Simulation summary

Q: What does r2SCAN ΔSCF give for a F–Nb defect pair (F_i–Nb_Zr) in monoclinic ZrO2 (charge 0, atom: Nb with 7 O at 1.92 to 2.30 Å, part of the defect) (remark: such values missed their lab check, which had only other elements)?
A: The Nb 3d XPS chemical shift vs. Nb on the Zr site (q = +1) is -0.29 eV, the initial-state contribution to the Nb 3d core-level shift relative to substitutional Nb on the Zr site in charge state +1 is -0.31 eV and the final-state relaxation contribution to the Nb 3d BE shift (reference: Nb on the Zr sublattice at charge +1) is 0.02 eV.